With PBEsol, we obtain for PbSnSSe (R3m, rhombohedral) ((0001)-plane biaxial strain: -2%) an a of 4.098 angstrom, a c of 20.94 angstrom, a calculated density of 7.147 g/cm^3, an average nearest-neighbor distance ⟨dNN⟩ of 2.902 angstrom, a shortest bond length from Pb to its first coordination sphere of 2.940 angstrom and a maximum distance from Pb to its first-shell neighbors of 3.016 angstrom.
With PBEsol, we obtain for BaHfN2 (R3m, rhombohedral) ((0001)-plane biaxial strain: -2.4%) an a of 3.548 angstrom, a c of 20.56 angstrom, a calculated density of 7.642 g/cm^3, an average nearest-neighbor distance ⟨dNN⟩ of 2.119 angstrom, a shortest bond length from Ba to its first coordination sphere of 2.468 angstrom and a maximum distance from Ba to its first-shell neighbors of 2.468 angstrom.
Calculations on Fe2CoNi (P4/mmm) (+1% uniaxial strain along [001]) with LDA yield an a of 2.836 angstrom, a c of 5.264 angstrom, a calculated density of 8.991 g/cm^3, an average nearest-neighbor distance ⟨dNN⟩ of 2.397 angstrom, a shortest bond length from Fe to its first coordination sphere of 2.396 angstrom and a maximum distance from Fe to its first-shell neighbors of 2.836 angstrom.
Calculations on ScAuGa (P6_3mc, hexagonal) ((0001)-plane biaxial strain: +0.8%) with PBE yield an a of 4.486 angstrom, a c of 6.453 angstrom, a calculated density of 9.204 g/cm^3, an average nearest-neighbor distance ⟨dNN⟩ of 2.728 angstrom, a shortest bond length from Ga to its first coordination sphere of 2.601 angstrom and a maximum distance from Ga to its first-shell neighbors of 2.601 angstrom.
Calculations on VW2MoS8 (P3m1, trigonal) (at a pressure of 0.5 GPa) with PBE+D3(BJ) yield an a of 3.145 angstrom, a c of 23.77 angstrom, a calculated density of 6.289 g/cm^3, an average nearest-neighbor distance ⟨dNN⟩ of 2.386 angstrom, a shortest bond length from S to its first coordination sphere of 2.341 angstrom and a maximum distance from S to its first-shell neighbors of 2.405 angstrom.
With PBEsol, we obtain for CdHgSSe (R3m) (-1% uniaxial strain along [0001]) an a of 4.251 angstrom, a c of 20.51 angstrom, a calculated density of 6.581 g/cm^3, an average nearest-neighbor distance ⟨dNN⟩ of 2.557 angstrom, a shortest bond length from Se to its first coordination sphere of 2.615 angstrom and a maximum distance from Se to its first-shell neighbors of 2.654 angstrom.
With PBE, we obtain for Y2CoZn4Pb4 (Pmm2) (+2% biaxial strain in the (010) plane) an a of 4.526 angstrom, a b of 4.469 angstrom, a c of 12.44 angstrom, a calculated density of 8.755 g/cm^3, an average nearest-neighbor distance ⟨dNN⟩ of 2.913 angstrom and a shortest bond length from Pb to its first coordination sphere of 2.706 angstrom.
With PBEsol, we obtain for CaCdGeP2 (P63mc) (+2% uniaxial strain along [11-20]) an a of 3.941 angstrom, a c of 16.62 angstrom, a calculated density of 4.197 g/cm^3, an average nearest-neighbor distance ⟨dNN⟩ of 2.566 angstrom, a shortest bond length from Cd to its first coordination sphere of 2.510 angstrom and a maximum distance from Cd to its first-shell neighbors of 2.648 angstrom.